Computed values

| Crystal | Symmetry | Case | Functional | Remark | Result |
|---|---|---|---|---|---|
| CuGaY4Zn2 | R-3m | (11-20) surface, 7.4 Å thick | DFT (r2SCAN) | - | electronic density of states near the Fermi level (within about 0.2 eV) 0.810 states/eV per atom |
| stannite-type Cu2GeS4Zn | - | vanadium incorporated on the Zn sublattice, sublattice concentration 1/4 | DFT (LDA) | doubtful: it includes the strain energy of another functional's geometry | substitution energy 0.61 eV |
| Mo5S3Se7 | Cm | sheet, 1 layer | DFT (LDA) | doubtful: it includes the strain energy of another functional's geometry | formation energy -0.75 eV per atom |
| In2LaNi9 | P4/mbm | (100) surface, 12.3 Å thick | DFT (r2SCAN) | - | workfunction 4.46 eV |
| Hg3Mg2SSeTe3 | C2221 | - | hybrid DFT (HSE06) | - | formation energy -0.62 eV per atom |
| Ba5Bi3O | Fmmm | neutral Bi vacancy (site 3 of 3), 36-atom cell, from the pure elements | DFT (PBEsol) | - | defect formation energy 1.69 eV |
| In5RuY | P4/mmm | neutral point defect V_Y, 28-atom cell, chemical potentials of the pure elements | PET-OMat-S (machine-learned potential) | - | defect formation energy 2.33 eV |
| Ag7Al | Fm-3m | neutral point defect Al_i, supercell of 32 atoms | DFT (PBEsol) | - | electronic density of states near the Fermi level (within about 0.4 eV) 0.286 states/eV per atom |